{"formula": "bixbyite indium oxide", "sg": "Ia-3", "case": "yttrium on the indium site, C2-symmetric In site, neutral", "xc": "PBEsol", "on-site force constant of Y along the softest direction [eV/Å²]": 13.7, "Y self-force constant in the principal direction of intermediate stiffness [eV/Å²]": 16.4, "on-site spring constant k_max of yttrium in the direction of greatest stiffness [eV/Å²]": 17.9}
{"formula": "cubic diamond (carbon)", "case": "substitutional yttrium, charge -1", "xc": "PBEsol", "remark": "from a small supercell, whose images affect the defect strongly", "isotropic on-site force constant of Y [eV/Å²]": 33.3}
{"formula": "monoclinic HfO2", "sg": "P21/c", "case": "Y on Hf's site, charge -1", "xc": "HSE06", "on-site force constant of Y along the softest direction [eV/Å²]": 18.3, "Y self-force constant in the principal direction of intermediate stiffness [eV/Å²]": 20.9, "on-site spring constant k_max of yttrium in the direction of greatest stiffness [eV/Å²]": 22.1}
{"formula": "B1 magnesium oxide", "case": "yttrium on the magnesium site, charge +1", "xc": "PBEsol", "isotropic on-site force constant of Y [eV/Å²]": 22.7}